First-principles data

| Compound | Case | Theory | Remark | Change in apparent activation energy relative to the clean surface, both measured from the gas phase [eV] |
|---|---|---|---|---|
| the reaction CH3OH* → CH2OH* + H* on Ir(211) precovered with 1.6 (MeCp) per nm² | 1.82 nm² cell | RPBE//rev-vdW-DF2 | the clean surface's cell may differ in width | 0.28 |
| TiF4* → TiF3* + F* on H-precovered, Al-terminated Al3Ti(110) (17.1 H/nm²) | 1.4 nm² surface supercell | RPBE//rev-vdW-DF2 | the layer rearranges into a higher form than its reference, and a lower one may exist; the search may have missed a lower arrangement of the layer; it binds differently on the clean surface | 0.95 |
| *AlH(CH3)2 decomposition to *AlH(CH3) + *CH3 over the Al-terminated (100) facet of RuAl already covered by 13.0 F adatoms per nm² | 1.07 nm² surface supercell | r²SCAN+rVV10//rev-vdW-DF2 | the same calculation in rev-vdW-DF2 missed its lab check on clean surfaces' barriers; the barrier may be too high, as the path starts above the reactants' lowest state; the saddle has no imaginary mode on a rigid slab; the surface itself rearranges; the layer rearranges into a higher form than its reference, and a lower one may exist; the saddle is mainly another motion than the bond's breaking; it binds differently on the clean surface | 0.58 |
| decomposition of AlI3* to AlI2* + I* over Al/Co-terminated CoAl(110) in the presence of coadsorbed CO (6.6 nm⁻²) | 0.91 nm² surface supercell | optB88-vdW//rev-vdW-DF2 | the same calculation in rev-vdW-DF2 missed its lab check on clean surfaces' barriers; the saddle has no imaginary mode on a rigid slab; the layer rearranges into a higher form than its reference, and a lower one may exist; it binds differently on the clean surface | 2.40 |
| the reaction Si2H6* → SiH3SiH2* + H* on Ni-terminated δ-Ni2Si(100) (axes b < a < c) precovered with 13.4 Si per nm² | 1.05 nm² cell | r²SCAN+rVV10//rev-vdW-DF2 | the same calculation in rev-vdW-DF2 missed its lab check on clean surfaces' barriers; the surface itself rearranges; it binds differently on the clean surface | 3.31 |
| *Ni(CH2CHCH2)2 decomposition to *Ni(CH2CHCH2) + *CH2CHCH2 over the Si-terminated (111) facet of NiSi2 already covered by 7.8 Cl adatoms per nm² | 1.15 nm² surface supercell | rev-vdW-DF2 | this method missed its lab check on clean surfaces' barriers; the surface itself rearranges; the layer rearranges into a higher form than its reference, and a lower one may exist; it binds differently on the clean surface | 3.18 |
| the reaction TaCl5* → TaCl4* + Cl* on Al-terminated Al3Ta(110) precovered with 17.2 H per nm² | 1.4 nm² cell | optB88-vdW//rev-vdW-DF2 | the same calculation in rev-vdW-DF2 missed its lab check on clean surfaces' barriers; the surface itself rearranges; the search may have missed a lower arrangement of the layer; may include a further rebuilding of the surface; it binds differently on the clean surface | 0.41 |
| dissociation of adsorbed Al(CH3)2Cl into adsorbed Al(CH3)Cl and CH3 on the Al/Ni-terminated NiAl(110) surface already bearing 7.5 CH3 per nm² | 0.94 nm² surface supercell | rev-vdW-DF2 | this method missed its lab check on clean surfaces' barriers; the layer has a lower arrangement that the search missed; the barrier may be far too high, as the path may not begin at the reactant's lowest pose; the saddle has no imaginary mode on a rigid slab; the layer rearranges into a higher form than its reference, and a lower one may exist; it binds differently on the clean surface | 1.41 |
| SiH4* → SiH3* + H* on Nb-precovered, Si-terminated NbSi2(10-12) (16.9 Nb/nm²) | 1.53 nm² surface supercell | rev-vdW-DF2 | this method missed its lab check on clean surfaces' barriers; the surface itself rearranges; counts from the reactant's rearranged layer; the layer is metastable; the clean surface's value is doubtful | -1.49 |
| dissociation of SiH3N(CH3)2* into SiH2N(CH3)2* and H* on the Si-terminated (112) surface of tetragonal MoSi2 precovered with 16.9 Si/nm² | 1.24 nm² surface supercell | r²SCAN+rVV10//rev-vdW-DF2 | the same calculation in rev-vdW-DF2 missed its lab check on clean surfaces' barriers; the layer has a lower arrangement that the search missed; the surface itself rearranges; the layer rearranges into a lower form than its reference; it binds differently on the clean surface | 0.73 |
| the reaction MoCp(CO)2(NO)* → MoCp(CO)2* + NO* on Mo(321) precovered with 1.8 (Cp) per nm² | 1.67 nm² cell | optB88-vdW//rev-vdW-DF2 | the same calculation in rev-vdW-DF2 missed its lab check on clean surfaces' barriers; the saddle has no imaginary mode on a rigid slab; the clean surface's value is doubtful | 1.01 |
| dissociation of Si3H8* into SiH3SiH2* and SiH3* on the Si-terminated TaSi2(10-12) slab precovered by CH3O at 7.9 per nm² | 1.53 nm² surface supercell | RPBE//rev-vdW-DF2 | the layer has a lower arrangement that the search missed; the surface itself rearranges; counts from the reactant's rearranged layer; the top may be too high, as its layer is in a higher form than the reactant's; the search may have missed a lower arrangement of the layer; may include a further rebuilding of the surface; getting through the layer probably has a higher barrier; only an estimate, as no saddle converged; it binds differently on the clean surface; the clean surface's value is doubtful | 2.97 |
| surface reaction CH3CH2OH* → CH2CH2OH* + H* over Ru(0001) at a Me-amd coverage of 3.1 per nm² | 1.59 nm² cell, Me-amd: N,N'-dimethylacetamidinate | optB88-vdW//rev-vdW-DF2 | the same calculation in rev-vdW-DF2 missed its lab check on clean surfaces' barriers; it binds differently on the clean surface; the clean surface's cell may differ in width | 0.83 |
| the reaction Rh(C2H4)2(Cp)* → Rh(C2H4)2* + (Cp)* on Rh(111) precovered with 7.6 CO per nm² | 1.57 nm² cell | rev-vdW-DF2 | this method missed its lab check on clean surfaces' barriers; the clean surface's value is doubtful; DFT didn't follow the whole path | -0.63 |
| SiCl4* → SiCl3* + Cl* elementary reaction on Si-terminated Mo3Si ((110) facet) with an Cl precoverage of 7.4 per nm² | 1.35 nm² surface supercell | r²SCAN+rVV10//rev-vdW-DF2 | the same calculation in rev-vdW-DF2 missed its lab check on clean surfaces' barriers; the layer rearranges into a higher form than its reference, and a lower one may exist; the clean surface's value is doubtful | 1.66 |
| reaction Si2Cl6* → 2 SiCl3* on Si-terminated IrSi(011) (axes b < a < c) precovered with 5.1 F per nm² | 1.57 nm² surface supercell | RPBE//rev-vdW-DF2 | only an estimate, as no saddle converged; the clean surface's value is doubtful | 2.12 |
| splitting of surface-bound WOCl4 into adsorbed WOCl3 and one chlorine adatom on the silicon-terminated (112) face of tetragonal WSi2 precovered with 12.1 oxygen atoms per square nanometer | 1.24 nm² surface supercell | r²SCAN+rVV10//rev-vdW-DF2 | the same calculation in rev-vdW-DF2 missed its lab check on clean surfaces' barriers; the barrier may be far too high, as the path may not begin at the reactant's lowest pose; the surface itself rearranges; the layer rearranges into a higher form than its reference, and a lower one may exist; may include a further rebuilding of the surface; a lower path, on which other bonds change too, may exist; it binds differently on the clean surface; the clean surface's value is doubtful | 1.90 |
| decomposition of Si3H8* to SiH3SiH2* + SiH3* on C54-structured TiSi2(111) with Si termination and a precoverage of 4.4 CH3CH(CH3)O/nm² | 1.36 nm² surface supercell | RPBE//rev-vdW-DF2 | the layer has a lower arrangement that the search missed; the saddle has no imaginary mode on a rigid slab; the surface itself rearranges; counts from the reactant's rearranged layer; the top may be too high, as its layer is in a higher form than the reactant's; the search may have missed a lower arrangement of the layer; it binds differently on the clean surface | 3.38 |
| surface reaction RuO4* → RuO3* + O* on CsCl-type RuSi (110), Ru/Si-terminated, carrying 12.3 O per nm² beforehand | 0.97 nm² surface supercell | RPBE//rev-vdW-DF2 | the layer has a lower arrangement that the search missed; the barrier may be too high, as the path starts above the reactants' lowest state; the surface itself rearranges; the layer rearranges into a higher form than its reference, and a lower one may exist; the search may have missed a lower arrangement of the layer; may include a further rebuilding of the surface; an earlier saddle may be higher | 0.90 |
| the reaction Al(CH3)3* → Al(CH3)2* + CH3* on Al-terminated γ-TiAl(110) precovered with 4.4 N(CH3)2 per nm² | 1.37 nm² cell | r²SCAN+rVV10//rev-vdW-DF2 | the same calculation in rev-vdW-DF2 missed its lab check on clean surfaces' barriers; the saddle has no imaginary mode on a rigid slab; the layer rearranges into a higher form than its reference, and a lower one may exist; the slab's lower magnetic state isn't used; it binds differently on the clean surface | 1.97 |
| reaction H2* → 2 H* on Si-terminated PtSi(011) (axes b < a < c) precovered with 15.8 Si per nm² | 1.58 nm² surface supercell | r²SCAN+rVV10//rev-vdW-DF2 | the same calculation in rev-vdW-DF2 missed its lab check on clean surfaces' barriers; the search may have missed a lower arrangement of the layer; the clean surface was searched harder than the layer | 0.30 |
| reaction CoCp(CO)2* → Co(cyclo[CCHCHCHCH])(CO)2* + H* on Si-terminated CoSi2(111) precovered with 8.1 Cl per nm² | 1.49 nm² surface supercell | RPBE//rev-vdW-DF2 | the surface itself rearranges; the layer rearranges into a higher form than its reference, and a lower one may exist; it binds differently on the clean surface | 2.94 |
| reaction Ni(iPr-dad)2* → Ni(iPr-dad)* + iPr-dad* on Ni/Si-terminated NiSi(111) precovered with 0.6 iPr-dad per nm² | 1.54 nm² cell, iPr-dad: 1,4-diisopropyl-1,4-diazabutadiene | RPBE//rev-vdW-DF2 | the layer rearranges into a higher form than its reference, and a lower one may exist; the clean surface's value is doubtful; DFT didn't follow the whole path; it binds differently on the clean surface | 1.55 |
| reaction RhCl(CO)2* → Rh(CO)2* + Cl* on Si-terminated MnP-type RhSi(011) (axes b < a < c) precovered with 7.6 Cl per nm² | 1.58 nm² surface supercell | RPBE//rev-vdW-DF2 | the layer rearranges into a higher form than its reference, and a lower one may exist; the top lies below the separated reactants or products | 2.58 |
| reaction Cu(hfac)(vtms)* → Cu(CF3C(O)CC(CF3)O)(vtms)* + H* on Al-terminated θ-CuAl2(001) precovered with 1.6 hfac per nm² | 1.83 nm² cell, hfac: hexafluoroacetylacetonate, vtms: vinyltrimethylsilane, SiC5H12 | rev-vdW-DF2 | this method missed its lab check on clean surfaces' barriers; the surface itself rearranges; the layer rearranges into a higher form than its reference, and a lower one may exist; it binds differently on the clean surface | 1.53 |
| reaction Sc(N(CH3)2)3* → Sc(N(CH3)2)2* + N(CH3)2* on Al/Sc-terminated Al3Sc(111) precovered with 6.9 CH3 per nm² | 2.03 nm² surface supercell | r²SCAN+rVV10//rev-vdW-DF2 | the same calculation in rev-vdW-DF2 missed its lab check on clean surfaces' barriers; getting through the layer probably has a higher barrier; it binds differently on the clean surface | 1.56 |
| SiH2Cl2* dissociation to SiHCl2* + H* on the Co/Si termination of CoSi(100), EtCp-precovered at 1.9 nm⁻² | 1.56 nm² surface supercell | rev-vdW-DF2 | this method missed its lab check on clean surfaces' barriers; the clean surface's value is doubtful; the clean surface's cell may differ in width | -0.17 |